Task: estimate the band alignment in G0W0 (on r2SCAN's bands) result for a (310)-oriented InGa2N3 surface in Cmc21 (remark: about 0.4 eV less on a face of like energy).
Answer: CBM energy above the H⁺/H₂ redox level at pH 7 (G₀W₀) -0.30 eV and lesser of the water reduction and oxidation margins at pH 7 from G_0W_0 band edges of the most stable face -0.30 eV

Task: estimate the band alignment in G0W0 (on r2SCAN's bands) result for a (001) slab of scheelite-type potassium tetraoxotechnetate(VII) (remark: about 1.1 eV more on a face of like energy).
Answer: CBM energy above the H⁺/H₂ redox level at pH 7 (G₀W₀) 1.01 eV and lesser of the water reduction and oxidation margins at pH 7 from G_0W_0 band edges of the most stable face 1.01 eV

Q: What does band alignment in G0W0 (on r2SCAN's bands) give for the (110) surface of Mg3HgTe4 in I-42m (against: water) (remark: about 0.5 eV less on a face of like energy)?
A: The CBM energy above the H⁺/H₂ redox level at pH 7 (G₀W₀) is 0.00 eV and the lesser of the water reduction and oxidation margins at pH 7 from G_0W_0 band edges of the most stable face is 0.00 eV.

Q: What does band alignment in G0W0 (on r2SCAN's bands) give for a (01-1)-oriented K3BiO4 surface in P-1 (remark: about 0.6 eV less on a face of like energy)?
A: The CBM energy above the H⁺/H₂ redox level at pH 7 (G₀W₀) is 2.36 eV.

Task: estimate the band alignment in G0W0 (on r2SCAN's bands) result for a (001) slab of K2WO4 (potassium wolframate) in C2/m (remark: about 2.0 eV more on a face of like energy).
Answer: CBM energy above the H⁺/H₂ redox level at pH 7 (G₀W₀) 2.83 eV

Task: estimate the band alignment in G0W0 (on r2SCAN's bands) result for a (001) slab of Bi2O2Se (bismuth oxyselenide) in I4/mmm (remark: about 1.1 eV more on a face of like energy).
Answer: CBM energy above the H⁺/H₂ redox level at pH 7 (G₀W₀) -0.84 eV